DFT results

- bare Mo(110), N atom (in C4H11NSi; bonded to 2 C and Si, and to Mo of the surface) of reacted SiH3(NEt2) (split into C4H11NSi (on Mo) and 2 × H (on Mo)), coverage 0.89 per nm²: r2SCAN+rVV10 (remark: other products may be lower) smallest bonded N–C distance 1.47 Å, longest N-C bond distance 1.49 Å, N-Si bond distance 1.85 Å, d(N–Mo_surf) 2.30 Å, height along the surface normal, measured from the adsorbate-free slab's topmost heavy atom 2.3 Å
- clean (111) facet of bixbyite-structured In<sub>2</sub>O<sub>3</sub>, N atom (bonded to 2 C and Hf, and to In of the surface; one of 2 alike) of intact adsorbed Hf(NEtMe)4, surface coverage 0.56 nm⁻²: r2SCAN+rVV10 smallest bonded N–C distance 1.47 Å, longest N-C bond distance 1.49 Å, N-Hf bond distance 2.20 Å, d(N–In_surf) 2.31 Å, height along the surface normal, measured from the adsorbate-free slab's topmost heavy atom 1.3 Å
- W(110), with half a layer of O in threefold hollows (2×1), N atom (in C2H6N; bonded to 2 C, and to 2 W of the surface) of the adsorbed product of the step SiMe3(NMe2) → SiMe3* + NMe2*, coverage 0.88 per nm²: r2SCAN+rVV10 (remark: the product may have lower forms) smallest bonded N–C distance 1.46 Å, longest N-C bond distance 1.48 Å, closest N–W contact distance to the surface 2.16 Å, maximum bond length r<sub>max</sub>(N–W_surf) 2.23 Å, height along the surface normal, measured from the adsorbate-free slab's topmost heavy atom 0.7 Å
- unterminated 4H-SiC(11-20) surface, N atom (bonded to 2 C and Hf, and to Si of the surface; one of 3 alike) of intact adsorbed Hf(NMe2)4, surface coverage 0.93 nm⁻²: r2SCAN+rVV10 (remark: partly dissociated, with a bond stretched by over 18%) smallest bonded N–C distance 1.49 Å, longest N-C bond distance 1.50 Å, N-Hf bond distance 2.32 Å, d(N–Si_surf) 1.91 Å, height along the surface normal, measured from the adsorbate-free slab's topmost heavy atom 1.7 Å